First-principles data

Within HSE06-D3(BJ)//r2SCAN+rVV10, bis(ethylcyclopentadienyl)ruthenium adsorbed on a full inhibitor layer of (diethylamino)trimethylsilane (bound by SiMe3(NEt2) + H* → SiC3H9* + C4H11N; 0.7 per nm²) on model SiOCH: methylated a-SiO2, 2.8 Si-CH3 nm⁻², 1.4 OH nm⁻² (1.45 nm² surface unit cell) (remark: not checked against measurements; one patch of a glass that a learned potential made; the slab may have a lower form) is found to have a molecular adsorption energy (negative if bound) of -0.91 eV.